We ran r2SCAN meta-GGA on a Zn atom (bonded to 4 O; 3.26 Å from the defect) at interstitial H (charge -1; as a hydroxyl; nearest metals Zn at 2.5 Å, Zn at 2.6 Å, Ga at 2.7 Å, Zn at 2.8 Å and Ga at 3.2 Å) in a-InGaZnO<sub>4</sub> cooled at a rate of 3 × 10¹² K/s (remark: such values missed their lab check; a learned potential made the glass; metals trap two of the electrons, and in HSE06 such forms are almost never as stable as charge +1; includes a lasting rearrangement of the glass) and found that its zinc-67 quadrupolar coupling C_Q is 26.4 MHz and its η<sub>Q</sub> is 0.52.